Calculated properties

AlCsS2 (space group #15) (-1.5% uniaxial strain along [010]) was studied in GLLB-SC, where its calculated band gap E_g equals 6.6 eV. Cl6CsI (space group #148) was studied in PBEsol (remark: doubtful: two programs disagree under PBEsol), where its orientationally averaged effective hole mass (harmonic average) equals 2.082 m₀. Ag4MgPd4 (space group #139) was studied in r2SCAN, where its average volume per atom equals 16 Å³/atom. C3Hf3MoN (space group #38) was studied in HSE06, where its D(E) averaged from about 0.2 eV below to about 0.2 eV above E_F equals 0.249 states/eV per atom.